Calculated properties

Task: estimate the transition-state theory on HSE06-D3(BJ)//r²SCAN+rVV10 result for the reaction [CHO2]* + HfCl4 → Cl* + [CHO2]HfCl3* at a full inhibitor layer of HCOOH (bound by HCOOH + OH* → CHO2* + H2O; 6.7 per nm²) on amorphous HfO2 surface with an OH density of 6.7 nm⁻² (1.19 nm² surface unit cell, gas-phase pressure of 10 Pa) (remark: not checked against measurements; from a constrained structure, not a true saddle; in the adsorbed product the ligand only bridges to the surface; no saddle was found; one patch of a glass that a learned potential made; the product can fall back, so it assumes a further step that takes 1 s; with estimated vibrations).
Answer: log10 of the site-normalised net rate (s⁻¹) at 150 °C, parallel reactions not considered -1.1, log10 of the site-normalised net rate (s⁻¹) at 250 °C, parallel reactions not considered -3.1 and log10 of the site-normalised net rate (s⁻¹) at 350 °C, parallel reactions not considered -4.8

Task: estimate the transition-state theory on r²SCAN+rVV10 result for the reaction [C3H4F3S]* + MoCl5 → Cl* + [C3H4F3S]MoCl4 at a full inhibitor layer of CF3C2H4SH (bound by CF3C2H4SH → C3H4SF3* + ½ H2; 6.1 per nm²) on pristine W(110) (1.48 nm² surface unit cell, gas-phase pressure of 10 Pa) (remark: not checked against measurements; from a constrained structure, not a true saddle; the final products' energy is unknown; the top may be a constrained point on the way into the layer; with estimated vibrations).
Answer: log10 of the site-normalised net rate (s⁻¹) at 250 °C, parallel reactions not considered -48.7, log10 of the site-normalised net rate (s⁻¹) at 400 °C, parallel reactions not considered -38.2 and log10 of the site-normalised net rate (s⁻¹) at 550 °C, parallel reactions not considered -31.4

Task: estimate the transition-state theory on HSE06-D3(BJ)//r²SCAN+rVV10 result for the reaction CoCp(CO)2 → Co(C5H5)(CO)* + CO (CoCp(CO)2 = dicarbonyl(cyclopentadienyl)cobalt) at a full inhibitor layer of acetic acid (bound by AcOH + OH* → C2H3O2* + H2O; 3.4 per nm²) on amorphous SiO2 with 4.1 OH per nm² (1.45 nm² cell, gas at 10 Pa) (remark: not checked against measurements; from a constrained structure, not a true saddle; one patch of a glass that a learned potential made; the slab has a lower form; with estimated vibrations).
Answer: log10 of the site-normalised net rate (s⁻¹) at 150 °C, parallel reactions not considered -18.8, log10 of the site-normalised net rate (s⁻¹) at 250 °C, parallel reactions not considered -15.2 and log10 of the site-normalised net rate (s⁻¹) at 350 °C, parallel reactions not considered -12.8

Task: estimate the transition-state theory on optB88-vdW//r²SCAN+rVV10 result for the reaction Si2Cl6 → Si(SiCl3)Cl2* + Cl* at a full inhibitor layer of aniline (bound by aniline → C6H6N* + ½ H2; 4.5 per nm²) on bare (100) face of TiN (1.78 nm² surface unit cell, gas-phase pressure of 10 Pa) (remark: not checked against measurements; from a constrained structure, not a true saddle; its electronic state is in doubt; the product can fall back, so it assumes a further step that takes 1 s; the top may be a constrained point on the way into the layer; with estimated vibrations).
Answer: log10 of the site-normalised net rate (s⁻¹) at 250 °C, parallel reactions not considered -22.2, log10 of the site-normalised net rate (s⁻¹) at 400 °C, parallel reactions not considered -20.3 and log10 of the site-normalised net rate (s⁻¹) at 550 °C, parallel reactions not considered -19.1

Task: estimate the transition-state theory on optB88-vdW//r²SCAN+rVV10 result for the reaction 2 PC6H6O3* → PC6H6O2* + PC6H5O3* + HO* at a full inhibitor layer of phenylphosphonic acid (bound by PhPO3H2 → PC6H6O3* + ½ H2; 4.7 per nm²) on pristine Cu(111) (cell footprint 1.48 nm²) (remark: r2SCAN+rVV10 missed its lab check on layers' densities and losses; faster ways of decomposing weren't searched; other bonds change too; the product can fall back, so it assumes a further step that takes 1 s; the products may lie far above their lowest places; with estimated vibrations).
Answer: log10 of the site-normalised net rate (s⁻¹) at 150 °C, parallel reactions not considered -25.9, log10 of the site-normalised net rate (s⁻¹) at 250 °C, parallel reactions not considered -20.9, log10 of the site-normalised net rate (s⁻¹) at 350 °C, parallel reactions not considered -17.5 and log10 of the site-normalised net rate (s⁻¹) at 450 °C, parallel reactions not considered -15.1

Task: estimate the transition-state theory on r²SCAN+rVV10 result for the reaction Ru(acac)2(CO)2 → Ru(acac)(CO)2* + acac* (Ru(acac)2(CO)2 = bis(acetylacetonato)dicarbonylruthenium) at a full inhibitor layer of acetic acid (bound by AcOH → C2H3O2* + ½ H2; 7.6 per nm²), less one molecule per cell, on pristine Ru(0001) (1.57 nm² surface unit cell, gas-phase pressure of 10 Pa) (remark: not checked against measurements; a surface atom is drawn up, over an unknown barrier; from a constrained structure, not a true saddle; its electronic state is in doubt; the final products' energy is unknown; with estimated vibrations).
Answer: log10 of the site-normalised net rate (s⁻¹) at 150 °C, parallel reactions not considered -62.1, log10 of the site-normalised net rate (s⁻¹) at 250 °C, parallel reactions not considered -50.9 and log10 of the site-normalised net rate (s⁻¹) at 350 °C, parallel reactions not considered -43.3